Calculated properties

- amorphous phase of Hf2Si2O5N2, reaction Hf-O + HCl → Hf-Cl + H-O of one molecule with one Hf-O bond, at one 2.02 Å bond picked for a low transition state, with the attacked Hf bonded to 3 O and 2 N, and the leaving O to 1 Si and 1 Hf at an angle of 104° to the bond, in the product: r2SCAN+rVV10 (remark: a learned potential made the glass; the attacked bond doesn't fully break) net Bader charge of the hafnium atom under attack 2.52 e, Bader effective charge of the departing O atom -1.49 e, Bader charge of the chlorine from the molecule -0.71 e, q_Bader(transferred H) 0.67 e